DFT results

PBE0@PBE predicts that NaMgAs in P4/nmm, tetragonal (-2.4% biaxial strain in the (001) plane) has a calculated smallest valence-to-conduction band gap at the same k-point of 2.372 eV.

PBE gives LaAlTa2O8 in C2, monoclinic (+1% biaxial strain in the (100) plane) a volume of 13.7 Å³ per atom.

PBEsol gives Ir5Ni3Ge4 in Pmm2, orthorhombic (at 6 GPa) an a-axis length of 3.958 Å, a length of lattice vector b of 5.272 Å, a c of 7.543 Å, a density ρ of 15.06 g/cc, an average distance from each atom to its closest neighbor of 2.432 Å and a minimum first-shell distance around Ni of 2.297 Å.

r²SCAN predicts that B3 HfN (at 5 GPa) (remark: doubtful: it includes the strain energy of another functional's geometry) has a ΔH relative to P63/mmc of 335.6 meV per atom.